Computed values

crystal  space group  system  theory  remark  mean electron effective mass [m_e]
C2As2F12N2Te4  P21/c  at 1 GPa  MS0  doubtful  2.57
Ga1 Nb1 O4  C2/m  -  r2SCAN  -  1.77
RbScS2  P63/mmc  -  PBEsol  -  0.64
F1 P1 S3  Pc  (100) biaxial strain, ε = +2.4%  LDA  -  1.70
Ag2 O4 Si1 Zn1  Pc  (001) biaxial strain, ε = -0.8%  PBEsol  -  0.31
Cl4 K1 Sb1  C2/m  -  PBEsol+D3  doubtful: it relaxed to a cell whose proportions differ from the given one's by over 8%  0.71
Hf1 S7 Se1 Sn3  R3m  -  r2SCAN  -  0.42
Au2 Cd1 S2 Se2 Si1  C2  -  mBJ  -  0.28
Ba1 Ge1 Li2 S1 Se3  P1  -  r2SCAN  -  0.41
C1 Cu1 N1 O1  P2₁/m  (001) biaxial strain, ε = +0.75%  r²SCAN+D3(BJ)  doubtful  1.77
LiNbO3-type ZnSnO₃  -  (112̄0) biaxial strain, ε = +1.5%  GLLB-SC  -  0.24
Au1 C2 Cs1  P4₂/mmc  -  r2SCAN  -  0.36